First-principles data

the reaction Rh(hfac)(CO)2* → Rh(CO)2* + hfac* on Rh(211) precovered with 11.2 B per nm² (1.78 nm² cell, hfac: hexafluoroacetylacetonate) was studied in rev-vdW-DF2 (remark: the surface itself rearranges; DFT didn't follow the whole path), where its rhodium-oxygen distance in the activated complex (bond being broken) equals 3.37 Å, its rigid-slab imaginary frequency at the first-order saddle point, given as a positive number equals 33 cm^-1, its net adsorbate charge at the transition state from Bader analysis equals -1.15 e and its change in forward activation energy on including zero-point energy equals -0.02 eV. Within rev-vdW-DF2, the reaction Rh(acac)2* + H* → Rh(acac)* + Hacac* on Al/Rh-terminated RhAl(110) (Hacac: acetylacetone (enol), acac: acetylacetonate) (remark: the saddle is only one stage's, and another may be higher; a lower path, on which other bonds change too, may exist; the barrier may be far too high, as the path may not begin at the reactant's lowest pose; DFT didn't follow the whole path) is found to have a rhodium-oxygen distance in the activated complex (bond being broken) of 2.03 Å, an O-H separation at the saddle point for the nascent bond of 1.18 Å, a rigid-slab imaginary frequency at the first-order saddle point, given as a positive number of 951 cm^-1, a net adsorbate charge at the transition state from Bader analysis of -0.68 e and a change in forward activation energy on including zero-point energy of 0.02 eV.